{"formula": "Mg4SiGe3P2As6", "sg": "P1", "case": "-0.75% uniaxial strain along [001]", "xc": "PBEsol", "hole mass (harmonic mean over directions) [m_e]": 0.203, "energy relative to the unstrained cell [meV/atom]": 0.273, "uniaxial stress, positive in tension [GPa]": -0.482}
{"formula": "tin(IV) sulfide", "sg": "R-3m", "case": "at 4 GPa", "xc": "rev-vdW-DF2", "hole mass (harmonic mean over directions) [m_e]": 0.620}
{"formula": "CaO6PbSn2", "sg": "P4/mmm", "xc": "r²SCAN", "remark": "doubtful", "hole mass (harmonic mean over directions) [m_e]": 1.700}
{"formula": "Na2SSe3Ta2", "sg": "P3m1", "case": "+2% biaxial strain in the (0001) plane, other dimensions held", "xc": "r²SCAN", "hole mass (harmonic mean over directions) [m_e]": 0.662, "energy relative to the unstrained cell [meV/atom]": 9.751, "mean in-plane stress, positive in tension [GPa]": 3.824}
{"formula": "Al3AsN2", "sg": "Cmc21", "xc": "PBEsol", "hole mass (harmonic mean over directions) [m_e]": 0.875}
{"formula": "AlFe2GaRh2Ti2", "sg": "P-4m2", "xc": "r²SCAN+rVV10", "remark": "doubtful: the gap is so narrow that the bands may be inverted", "hole mass (harmonic mean over directions) [m_e]": 0.203}
{"formula": "C4H8N10O8", "sg": "P-1", "xc": "rev-vdW-DF2", "remark": "doubtful", "hole mass (harmonic mean over directions) [m_e]": 7.048}
{"formula": "AgBC4P4", "sg": "P-43m", "xc": "LDA", "remark": "doubtful", "hole mass (harmonic mean over directions) [m_e]": 2.358}
{"formula": "C4H5IN2O", "sg": "P-1", "case": "-3% biaxial strain in the (010) plane", "xc": "rVV10", "hole mass (harmonic mean over directions) [m_e]": 2.725, "energy relative to the unstrained cell [meV/atom]": 2.258, "mean in-plane stress, positive in tension [GPa]": -1.104}
{"formula": "FeLa2LiO6", "sg": "R-3", "case": "+0.75% uniaxial strain along [0001]", "xc": "PBEsol", "remark": "not the ground state; doubtful", "hole mass (harmonic mean over directions) [m_e]": 1.261}
{"formula": "PbSe2TeZn2", "sg": "P3m1", "xc": "LDA", "hole mass (harmonic mean over directions) [m_e]": 0.454}
{"formula": "lithium uranate", "sg": "I4/mmm", "xc": "TASK", "hole mass (harmonic mean over directions) [m_e]": 3.425}
{"formula": "As2F6H8Ti", "sg": "P-3m1", "xc": "LDA", "remark": "doubtful", "hole mass (harmonic mean over directions) [m_e]": 9.161}
{"formula": "AgBa2O6Sb", "sg": "I4/m", "case": "+2.4% uniaxial strain along [001], other dimensions held", "xc": "r²SCAN", "remark": "doubtful: two programs disagree under PBEsol", "hole mass (harmonic mean over directions) [m_e]": 3.503}
{"formula": "C4H10N2O4", "sg": "Pccn", "xc": "HISS", "remark": "doubtful", "hole mass (harmonic mean over directions) [m_e]": 2.890}
{"formula": "As2SSe2", "sg": "R-3m", "case": "+2.4% uniaxial strain along [11-20], other dimensions held", "xc": "TM", "hole mass (harmonic mean over directions) [m_e]": 0.408}
{"formula": "nitrogen", "sg": "Immm", "xc": "rev-vdW-DF2", "remark": "doubtful: it relaxed to a cell whose proportions differ from the given one's by over 8%", "hole mass (harmonic mean over directions) [m_e]": 6.117}
{"formula": "C30H18", "sg": "P21/c", "case": "at 4 GPa", "xc": "LDA", "hole mass (harmonic mean over directions) [m_e]": 0.892}
{"formula": "ordered GaTe0.25S0.75", "sg": "Pm", "case": "+2.25% shear strain between [100] and [010]", "xc": "rev-vdW-DF2", "hole mass (harmonic mean over directions) [m_e]": 0.340, "energy relative to the unstrained cell [meV/atom]": 1.248, "shear stress [GPa]": 0.735}
{"formula": "tristrontium tungstate", "sg": "C2/m", "case": "+2% biaxial strain in the (010) plane", "xc": "r²SCAN", "hole mass (harmonic mean over directions) [m_e]": 2.367, "energy relative to the unstrained cell [meV/atom]": 7.449, "mean in-plane stress, positive in tension [GPa]": 4.042}
{"formula": "GdOH", "sg": "R-3m", "case": "+3% biaxial strain in the (0001) plane", "xc": "PBEsol+SOC", "hole mass (harmonic mean over directions) [m_e]": 0.768, "largest spin moment on one atom [μB]": 6.736, "largest orbital moment on one atom, in size [μB]": 0.019}
{"formula": "GaIn2N5Sc2", "sg": "R3m", "case": "at 10 GPa", "xc": "SCAN", "remark": "doubtful", "hole mass (harmonic mean over directions) [m_e]": 0.455}
{"formula": "C4H5NO4Se", "sg": "P-1", "case": "on the lattice of C4H5NO4S", "xc": "r²SCAN+D3(BJ)", "remark": "doubtful", "hole mass (harmonic mean over directions) [m_e]": 3.925}
{"formula": "cadmium indium sulfide", "sg": "R-3m", "case": "on the lattice of CdBi2S4", "xc": "HLE16", "remark": "doubtful", "hole mass (harmonic mean over directions) [m_e]": 1.780, "measured": "unstrained CdIn2S4 (Fd-3m): hole mass = 0.3 m_e"}
{"formula": "tantala", "sg": "C2/m", "case": "+2.4% uniaxial strain along [001]", "xc": "PBEsol", "hole mass (harmonic mean over directions) [m_e]": 1.265, "energy relative to the unstrained cell [meV/atom]": 0.051, "uniaxial stress, positive in tension [GPa]": 0.217}
{"formula": "Rb2Li2ZrTe4", "sg": "C222", "xc": "PBEsol", "hole mass (harmonic mean over directions) [m_e]": 0.619, "shear modulus (Hill average) [GPa]": 8.12, "Young's modulus (Hill average) [GPa]": 20.50, "Poisson's ratio (Hill average)": 0.262, "longitudinal speed of sound in a polycrystal [km/s]": 2.450}
{"formula": "NO2PbTa", "sg": "Imma", "xc": "PBEsol", "hole mass (harmonic mean over directions) [m_e]": 0.321}
{"formula": "Ag2HfRb2S4", "sg": "C222", "xc": "rMS-RPBEl", "hole mass (harmonic mean over directions) [m_e]": 0.863}
{"formula": "KAu2P", "sg": "I-42d", "case": "-0.75% biaxial strain in the (001) plane", "xc": "MGGAC", "hole mass (harmonic mean over directions) [m_e]": 0.296}
{"formula": "silver(I) carbonate", "sg": "P21/m", "case": "+1.5% uniaxial strain along [100], other dimensions held", "xc": "r²SCAN", "remark": "doubtful", "hole mass (harmonic mean over directions) [m_e]": 1.154}
{"formula": "NiO6PtSr2", "sg": "P-3m1", "case": "on the lattice of Ba2NiPtO6", "xc": "mBEEF", "remark": "doubtful", "hole mass (harmonic mean over directions) [m_e]": 3.651}
{"formula": "Cd2O5U", "sg": "C2/c", "case": "+3% biaxial strain in the (001) plane", "xc": "r²SCAN", "remark": "doubtful: two programs disagree under PBEsol", "hole mass (harmonic mean over directions) [m_e]": 2.088}